Computed values

With r²SCAN, we obtain for YIrSn [Pnma] an absorption of a small sphere in water (400 to 700 nm) of 16 μm²/μm³ and an absorption of a small sphere in water (700 to 1350 nm) of 7.6 μm²/μm³.

Calculations on CrHfVO6 [P42nm] with r2SCAN+U yield a mean Bader basin volume (Cr) of 7.7 Å³, a mean Bader basin volume (Hf) of 9.9 Å³, a mean Bader basin volume (V) of 6.2 Å³ and a mean Bader basin volume (O) of 12.0 Å³.

With r²SCAN, we obtain for Li2V2O3(PO4)2 [P21212] an electron density of states mass of 6.6 m_e, an effective density of conduction states at 300 K of 4.2e+20 per cm³, a distance to the next conduction band of 0.00 eV, a hole mass of 14 m_e, a hole density of states mass of 16 m_e and an effective density of valence states at 300 K of 1.5e+21 per cm³.

With r²SCAN, we obtain for Ti2Zn2C [R-3m] a resistivity times mean free path along worst axis of 28.6 ×10⁻¹⁶ Ω m².

Calculations on Mg3CuGa3Ge2 [P-62m] with r²SCAN yield a nearest neighbours (Cu–Ga) of 2.57 Å, a nearest neighbours (Ga–Ge) of 2.61 Å and a nearest neighbours (Mg–Cu) of 2.69 Å.

With r2SCAN+rVV10, we obtain for CdSn2F6 [P-1] a formation energy of -2.5 eV per atom.

With r2SCAN+rVV10, we obtain for FeSn2(CN)6 [P-3] a bulk over shear modulus of 1.34, a longitudinal sound speed of 3.80 km/s, a transverse sound speed of 2.32 km/s, a mean sound speed of 2.57 km/s, a Debye temperature of 307 K and a minimum lattice thermal conductivity of 0.76 W/(m K).

Calculations on YGeS [P4/nmm] with r²SCAN yield a formation energy of -1.5 eV per atom.

With r2SCAN+rVV10, we obtain for Cs2Li2P2Se6 [C2/m] an electron mass (along b) of 0.29 m_e, an electron mass (along a) of 0.56 m_e and an electron mass (normal to the ab plane) of 16 m_e.

With r²SCAN, we obtain for Zr2Pd2Ga3 [C2/m] a volume of 17 Å³ per atom.

Calculations on YFe10Si2 [Immm] with r²SCAN yield a states at the Fermi level per eV per atom of its element (Y 4d) of 0.45, a states at the Fermi level per eV per atom of its element (Fe 3d) of 0.57 and a states at the Fermi level per eV per atom of its element (Si 3p) of 0.29.

With r²SCAN, we obtain for La2Cu4AuGa3 [P-4m2] a states at the Fermi level per eV per atom of its element (La 5d) of 0.99, a states at the Fermi level per eV per atom of its element (La 4f) of 0.086, a states at the Fermi level per eV per atom of its element (Cu 3d) of 0.14, a states at the Fermi level per eV per atom of its element (Au 5d) of 0.12, a states at the Fermi level per eV per atom of its element (Ga 4s) of 0.044 and a states at the Fermi level per eV per atom of its element (Ga 4p) of 0.71.

With r²SCAN, we obtain for Mg4Pd5Au [P4/mmm] a states at Fermi level with spin-orbit coupling of 0.29 per eV per atom.

With r²SCAN, we obtain for SrAgAu2Ga2 [P-3m1] an electrons per atom (filled shells, Ga 4p) of 2.6 and a band centre from the Fermi level (filled shells, Ga 4p) of -3.02 eV.

Calculations on Ti3PdO [Cmcm] with r²SCAN yield a field gradient Vzz (O) of -0.84 ×10²¹ V/m², a field gradient's asymmetry (O) of 0.10, a quadrupole coupling size (O) of 0.518 MHz and a highest NQR line (O) of 0.155 MHz.

Calculations on ZrAuGe2 [P4/nmm] with r²SCAN yield a states at the Fermi level per eV per atom of its element (Zr 4d) of 0.72, a states at the Fermi level per eV per atom of its element (Au 5d) of 0.14, a states at the Fermi level per eV per atom of its element (Ge 4s) of 0.023 and a states at the Fermi level per eV per atom of its element (Ge 4p) of 0.27.

With r2SCAN+rVV10, we obtain for Sr2ThHfP4 [P2/m] an absorption of a small sphere in water (400 to 700 nm) of 13 μm²/μm³ and an absorption of a small sphere in water (700 to 1350 nm) of 3.3 μm²/μm³.

With r²SCAN, we obtain for RhPS [Pca21] a mean Bader basin volume (Rh) of 14.6 Å³, a mean Bader basin volume (P) of 14.0 Å³ and a mean Bader basin volume (S) of 16.9 Å³.

Calculations on CaScNi4 [F-43m] with r²SCAN yield a bulk modulus of 127 GPa.

With r2SCAN+U, we obtain for Sr2NiUO6 [P21/c] a field gradient Vzz (Sr) of -4.31 ×10²¹ V/m², a field gradient's asymmetry (Sr) of 0.60, a quadrupole coupling size (Sr) of 31.8 MHz, a highest NQR line (Sr) of 5.14 MHz, a field gradient Vzz (Ni) of -0.154 ×10²¹ V/m² and a field gradient's asymmetry (Ni) of 0.96.

Calculations on BaFeIrAs2 [I-4m2] with r²SCAN yield a nearest neighbours (Fe–As) of 2.45 Å, a nearest neighbours (Ir–As) of 2.45 Å and a nearest neighbours (Ba–As) of 3.42 Å.

Calculations on UHfSe4 [C2/m] with r2SCAN+rVV10 yield a formation energy of -1.5 eV per atom.

With r²SCAN, we obtain for the 119Sn Mössbauer spectrum of Mn3Sn2Se2 [R-3m] a mean isomer shift against CaSnO3 or SnO2 of 2.47 mm/s.

With r2SCAN+rVV10, we obtain for U2O2IBr [P4mm] a hole mass (in the ab plane) of 10 m_e and a hole mass (along c) of 17 m_e.